Simulation summary

| Compound | Functional | Remark | Binding energy to the surface (negative if bound) [eV] | Formation energy relative to CH₄(g), H₂O(g) and H₂(g) [eV] |
|---|---|---|---|---|
| CH₃OH on Si-terminated C54-TiSi₂(111) | r²SCAN+rVV10//rev-vdW-DF2 | the same calculation in rev-vdW-DF2 missed its lab check | -0.56 | 0.72 |